{"formula": "AgGeTeO₆", "sg": "C2/c, #15", "case": "at 300 kelvin", "xc": "r²SCAN", "median mean free path of heat-carrying phonons [nm]": 49, "median group speed of heat-conducting phonon modes [km/s]": 2.8, "median τ_ph (heat carriers) [ps]": 17}
{"formula": "Sr₂AlGeP", "sg": "P2₁/m, #11", "case": "at 600 kelvin", "xc": "r2SCAN+rVV10", "median mean free path of heat-carrying phonons [nm]": 11, "median group speed of heat-conducting phonon modes [km/s]": 2.2, "median τ_ph (heat carriers) [ps]": 4.5}
{"formula": "CuIn₅Se₈", "sg": "P4̄2m, #111", "case": "at 300 kelvin", "xc": "r2SCAN+rVV10", "median mean free path of heat-carrying phonons [nm]": 57, "median group speed of heat-conducting phonon modes [km/s]": 1.6, "median τ_ph (heat carriers) [ps]": 30}
{"formula": "Co₂(SeO₃)F₂", "sg": "Pnma, #62", "case": "at 600 kelvin", "xc": "r2SCAN+U", "median mean free path of heat-carrying phonons [nm]": 14, "median group speed of heat-conducting phonon modes [km/s]": 2.8, "median τ_ph (heat carriers) [ps]": 4.5}
{"formula": "SrCeN₂", "sg": "R3̄m, #166", "case": "at 300 kelvin", "xc": "r²SCAN", "median mean free path of heat-carrying phonons [nm]": 18, "median group speed of heat-conducting phonon modes [km/s]": 2.9, "median τ_ph (heat carriers) [ps]": 5.9}
{"formula": "KCaBr₃ (potassium calcium bromide)", "sg": "Pnma, #62", "case": "at 300 kelvin", "xc": "r2SCAN+rVV10", "median mean free path of heat-carrying phonons [nm]": 2.5, "median group speed of heat-conducting phonon modes [km/s]": 1.5, "median τ_ph (heat carriers) [ps]": 2.2}
{"formula": "tetragonal barium tungsten oxide", "case": "at 300 kelvin", "xc": "r²SCAN", "median mean free path of heat-carrying phonons [nm]": 20, "median group speed of heat-conducting phonon modes [km/s]": 1.9, "median τ_ph (heat carriers) [ps]": 9.2}
{"formula": "AgAlSnSe₄", "sg": "I4̄, #82", "case": "at 600 kelvin", "xc": "r2SCAN+rVV10", "median mean free path of heat-carrying phonons [nm]": 26, "median group speed of heat-conducting phonon modes [km/s]": 1.6, "median τ_ph (heat carriers) [ps]": 14}
{"formula": "Mg₃WN₃", "sg": "Cmcm, #63", "case": "at 600 kelvin", "xc": "r²SCAN", "median mean free path of heat-carrying phonons [nm]": 29, "median group speed of heat-conducting phonon modes [km/s]": 3.4, "median τ_ph (heat carriers) [ps]": 7.4}
{"formula": "CdVO₃", "sg": "Pnma, #62", "case": "at 300 kelvin", "xc": "r2SCAN+U", "median mean free path of heat-carrying phonons [nm]": 25, "median group speed of heat-conducting phonon modes [km/s]": 2.3, "median τ_ph (heat carriers) [ps]": 9.6}
{"formula": "AgIn₅Se₄S₄", "sg": "P4̄2m, #111", "case": "at 300 kelvin", "xc": "r2SCAN+rVV10", "median mean free path of heat-carrying phonons [nm]": 21, "median group speed of heat-conducting phonon modes [km/s]": 1.4, "median τ_ph (heat carriers) [ps]": 15}
{"formula": "Rb₂LiAsO₄", "sg": "Cmc2₁, #36", "case": "at 300 kelvin", "xc": "r²SCAN", "median mean free path of heat-carrying phonons [nm]": 5.2, "median group speed of heat-conducting phonon modes [km/s]": 1.8, "median τ_ph (heat carriers) [ps]": 2.7}